Simulation summary

formula; case; theory; distance from the Ni atom to its nearest neighbour, As (charge 0) [Å]; displacement of the Ni atom from the lattice site (charge 0) [Å]; distance from the Ni atom to its nearest neighbour, As (charge -1) [Å]; displacement of the Ni atom from the lattice site (charge -1) [Å]; distance from the Ni atom to its nearest neighbour, As (charge -2) [Å]; displacement of the Ni atom from the lattice site (charge -2) [Å]
luzonite Ga₃AlAs₄; Ni_Al, an ordered alloy; r2SCAN; 2.35; 0.01; 2.33; 0.14; 2.31; 0.01